{"formula": "AlBe–a-HfO2 interface", "xc": "DFT-r2SCAN", "remark": "a learned potential made the glass; this method failed a lab check: effective work function on HfO₂", "gate electrode EWF [eV]": 3.53}
{"formula": "Ir3Au–a-HfO2 interface", "xc": "DFT-r2SCAN", "remark": "a learned potential made the glass; this method failed a lab check: effective work function on HfO₂", "gate electrode EWF [eV]": 4.69}
{"formula": "Al3Co–a-ZrO2 interface", "xc": "DFT-r2SCAN", "remark": "a learned potential made the glass; this method failed a lab check: effective work function on HfO₂", "gate electrode EWF [eV]": 3.65}
{"formula": "IrSr–a-HfO2 interface", "xc": "DFT-r2SCAN", "remark": "a learned potential made the glass; this method failed a lab check: effective work function on HfO₂", "gate electrode EWF [eV]": 3.31}
{"formula": "AuMo on amorphous HfO2", "xc": "DFT-r2SCAN", "remark": "a learned potential made the glass; this method failed a lab check: effective work function on HfO₂", "gate electrode EWF [eV]": 4.31}
{"formula": "Ca3Ti on amorphous HfO2", "xc": "DFT-r2SCAN", "remark": "a learned potential made the glass; this method failed a lab check: effective work function on HfO₂", "gate electrode EWF [eV]": 3.23}
{"formula": "Co3Ba–a-Al2O3 interface", "xc": "DFT-r2SCAN", "remark": "a learned potential made the glass; this method failed a lab check: effective work function on HfO₂", "gate electrode EWF [eV]": 3.24}
{"formula": "IrTa–a-HfSiO4 interface", "xc": "DFT-r2SCAN", "remark": "a learned potential made the glass; this method failed a lab check: effective work function on HfO₂", "gate electrode EWF [eV]": 4.13}
{"formula": "HfPt–a-HfO2 interface", "xc": "DFT-r2SCAN", "remark": "a learned potential made the glass; this method failed a lab check: effective work function on HfO₂", "gate electrode EWF [eV]": 3.59}
{"formula": "Ru3Ti on amorphous SiO2", "xc": "DFT-r2SCAN", "remark": "a learned potential made the glass", "gate electrode EWF [eV]": 4.23, "metal work function after separation from the dielectric [eV]": 4.10, "work per unit area to separate the interface without relaxation [J m-2]": 1.45}
{"formula": "Nb3Mo–a-Al2O3 interface", "xc": "DFT-r2SCAN", "remark": "a learned potential made the glass; this method failed a lab check: effective work function on HfO₂", "gate electrode EWF [eV]": 3.83}
{"formula": "ZrSi–a-HfO2 interface", "xc": "DFT-r2SCAN", "remark": "a learned potential made the glass; this method failed a lab check: effective work function on HfO₂", "gate electrode EWF [eV]": 3.68}
{"formula": "W3Ru–a-ZrO2 interface", "xc": "DFT-r2SCAN", "remark": "a learned potential made the glass; this method failed a lab check: effective work function on HfO₂", "gate electrode EWF [eV]": 4.13}
{"formula": "Ir3Ta on amorphous HfO2", "xc": "DFT-r2SCAN", "remark": "a learned potential made the glass; this method failed a lab check: effective work function on HfO₂", "gate electrode EWF [eV]": 4.39}
{"formula": "Ir3Ni on amorphous Al2O3", "xc": "DFT-r2SCAN", "remark": "a learned potential made the glass; this method failed a lab check: effective work function on HfO₂", "gate electrode EWF [eV]": 4.93}
{"formula": "Re3Y–a-Al2O3 interface", "xc": "DFT-r2SCAN", "remark": "a learned potential made the glass; this method failed a lab check: effective work function on HfO₂", "gate electrode EWF [eV]": 3.45}
{"formula": "Ni3Mo–a-SiO2 interface", "xc": "DFT-r2SCAN", "remark": "a learned potential made the glass", "gate electrode EWF [eV]": 4.38, "metal work function after separation from the dielectric [eV]": 4.49, "work per unit area to separate the interface without relaxation [J m-2]": 0.749}
{"formula": "Sb3Zr–a-HfO2 interface", "xc": "DFT-r2SCAN", "remark": "a learned potential made the glass; this method failed a lab check: effective work function on HfO₂", "gate electrode EWF [eV]": 4.28}
{"formula": "CdY–a-HfO2 interface", "xc": "DFT-r2SCAN", "remark": "a learned potential made the glass; this method failed a lab check: effective work function on HfO₂", "gate electrode EWF [eV]": 3.35}
{"formula": "MoPb–a-Al2O3 interface", "xc": "DFT-r2SCAN", "remark": "a learned potential made the glass; this method failed a lab check: effective work function on HfO₂", "gate electrode EWF [eV]": 4.21}
{"formula": "IrPd–a-ZrO2 interface", "xc": "DFT-r2SCAN", "remark": "a learned potential made the glass; this method failed a lab check: effective work function on HfO₂", "gate electrode EWF [eV]": 4.74}
{"formula": "Hf3Ni–a-ZrO2 interface", "xc": "DFT-r2SCAN", "remark": "a learned potential made the glass; this method failed a lab check: effective work function on HfO₂", "gate electrode EWF [eV]": 3.70}
{"formula": "Mg3Al–a-SiO2 interface", "xc": "DFT-r2SCAN", "remark": "a learned potential made the glass", "gate electrode EWF [eV]": 3.39, "metal work function after separation from the dielectric [eV]": 3.50}
{"formula": "IrTl–a-HfSiO4 interface", "xc": "DFT-r2SCAN", "remark": "a learned potential made the glass; this method failed a lab check: effective work function on HfO₂", "gate electrode EWF [eV]": 3.98}